Q: What does HSE06 on r2SCAN+rVV10 geometries give for a freestanding ZrO2 membrane with (001) faces and 3 cation layers, derived from the polar oIII polymorph (Pca2_1) (polar c axis, OH⁻ groups added to the positive face and H⁺ ions to the negative face, 1 of each per 27 Å² surface cell) (remark: not checked against measurements; the bare film is only metastable)?
A: The ΔE per surface charge pair added by H2O uptake, vs. the bare slab (negative if favorable) is -3.027 eV.